compound, symmetry, case, theory, remark, result
SrZrPt, F-43m, -, r²SCAN, -, formation energy -0.22 eV/atom
BiAuTe3, R3m, -, r2SCAN with spin-orbit coupling, -, mean spin splitting at the Fermi level in r2SCAN 106 meV
CsBiTa2O7, Pmc21, -, r2SCAN with spin-orbit coupling, -, band gap with spin-orbit coupling in r2SCAN 3.68 eV
magnesium germanium nitride, I-42d, -, HSE06, -, volume 11.7 Å³/atom
Si2Se3Cl2, Amm2, -, rev-vdW-DF2, -, volume 26.1 Å³/atom
Zr4PdZn, I422, -, "r2SCAN, for the best-conducting or the mean polarisation", -, energy of the lowest plasmon for the best-conducting or the mean polarisation 15.86 eV
Mg2Os(CN)6, Immm, -, r2SCAN+rVV10, -, magnetic moment 0.00 μB/atom
K2AcNb2O7, I4/mmm, -, r²SCAN, -, theoretical band gap 0.00 eV
TaPt3, Pmma, -, r²SCAN, -, "spin polarisation of the current, negative for the minority spin 0.0 %; lowest plasma frequency of any direction 2.67 eV; highest plasma frequency of any direction 3.29 eV; resistivity times mean free path 22.7 10⁻¹⁶ Ω m²; resistivity times mean free path, along the best axis 17.4 10⁻¹⁶ Ω m²; resistivity times mean free path, along the worst axis 29.1 10⁻¹⁶ Ω m²"
La3VC3, Cmcm, -, r²SCAN, -, root-mean-square Fermi velocity 2.62 10⁵ m/s
InSb(P2O7)2, Pna2_1, -, "r2SCAN, of the electrons alone, at long wavelengths", -, birefringence 0.009; refractive index 1.667
FeO, C2/c, -, PBE0, -, theoretical band gap 2.87 eV
zinc fluoride, I4_1/amd, temperature: 300, Boltzmann equation in PET-MAD (on a structure that the potential relaxed and DFT didn't), -, free path beyond which half of the heat is carried at 300 K by the Boltzmann equation in a learned potential 10.1 nm
orthorhombic potassium cadmium fluoride, -, -, HSE06, -, theoretical band gap 5.42 eV
Ir4PtBe7, P4/mmm, -, r2SCAN+rVV10, -, density 13.68 g/cm³; energy above competing phases 10 meV/atom; cohesive energy 5.93 eV/atom; states at Fermi level 0.27 per eV per atom
SrMg6Cd2(112) surface, P4/mmm, -, r²SCAN, -, work function 3.61 eV
NaAlSiS4, I-4, -, r²SCAN, without LO-TO splitting, highest zone-center phonon 528 cm-1
Li2Pt, P6/mmm, -, "r2SCAN, for the best-conducting or the mean polarisation", -, photon energy at which transitions between bands give an ε2 of 1 for the best-conducting or the mean polarisation 0.70 eV; energy of the lowest plasmon for the best-conducting or the mean polarisation 7.78 eV
K2CuVS4, Fddd, -, r²SCAN, -, density 2.67 g/cm³; energy above competing phases 17 meV/atom; cohesive energy 3.94 eV/atom
(HF)3(NF3), P1, -, HSE06+D3, -, theoretical least direct gap 8.84 eV; density 1.53 g/cm³
Mo3Te4, R-3, -, "r2SCAN+rVV10, from the Fermi surface", -, mean plasma frequency 1.14 eV
NbHS2, R3m, -, r2SCAN's bands fitted to HSE06's (with spin-orbit coupling), -, "band gap of the bands used, in HSE06 with spin-orbit coupling 2.29 eV"
CsRb3Hg3, P63/m, -, r²SCAN, -, width of the clear window above the lowest plasmon 0.27 eV; width of the hyperbolic range of photon energy 0.35 eV; chroma C* 35; lightness L* 74; redness a* -8; yellowness b* 34
Cu2ZnSiTe4, Pmm2, "temperature: 600, doping: 20", a constant relaxation time in r2SCAN, -, Seebeck coefficient with 10²⁰ electrons per cm³ at 600 K from the bands alone -27 μV/K; Seebeck coefficient with 10²⁰ holes per cm³ at 600 K from the bands alone 24 μV/K